Calculated properties

Q: What does DFT (LDA) give for PtNiCu2 (I4/mmm) (remark: doubtful)?
A: The average Fermi velocity is 2.852 10⁵ m/s.

Task: estimate the hybrid DFT (HSE06) result for intermetallic CaAg2In (P4/mmm, No. 123) (remark: doubtful).
Answer: average Fermi velocity 9.207 10⁵ m/s

Q: What does r2SCAN+SOC give for intermetallic PtAu3 (C2/m, No. 12) (under biaxial strain of +2.4% in the (001) plane, other dimensions fixed)?
A: The average Fermi velocity is 7.034 10⁵ m/s.

Task: estimate the DFT (r2SCAN) result for intermetallic MoPt2 (I4/mmm, No. 139) (keeping the TaPt2 lattice).
Answer: average Fermi velocity 2.266 10⁵ m/s, direction-averaged ω_p 2.571 eV, intraband plasma energy for polarisation parallel to the basal plane 2.744 eV, unscreened plasma frequency along c 2.183 eV, directionally averaged resistivity–mean free path product 27.64 10⁻¹⁶ Ω m² and (ρλ)_ab 25.69 10⁻¹⁶ Ω m²

Task: estimate the optB86b-vdW result for MgCuInSn (P3m1) (remark: doubtful).
Answer: average Fermi velocity 9.169 10⁵ m/s

Q: What does DFT-PBEsol give for barium copper silicide (BaCuSi2) (R-3m, No. 166) (remark: doubtful)?
A: The average Fermi velocity is 6.024 10⁵ m/s.

Q: What does DFT-PBEsol give for intermetallic CdCuZn2 (P4/mmm, No. 123) (keeping the AgCuZn2 lattice) (remark: doubtful)?
A: The average Fermi velocity is 14.45 10⁵ m/s.

Task: estimate the WC result for MoGeO2 (R-3m, No. 166) (-3% strain along [11-20], no Poisson relaxation).
Answer: average Fermi velocity 6.305 10⁵ m/s